First-principles data

Cl-covered Mo(110) at a coverage of 14.3 Cl atoms/nm², starting from the clean surface, removal of one surface atom as MoCl5(g), 0.84 nm² cell; r2SCAN+rVV10 (remark: not checked against measurements; a rebuilt layer, which a real surface needn't reach; an upper bound); removal energy (at the easiest site found, with any ligands taken from the surface): 1.34 eV
S-covered Cu(111) at a coverage of 4.6 S atoms/nm², starting from the clean surface, removal of one surface atom as Cu(g), 0.66 nm² cell; RPBE//r2SCAN+rVV10 (remark: not checked against measurements; an upper bound); removal energy (at the easiest site found, with any ligands taken from the surface): 3.47 eV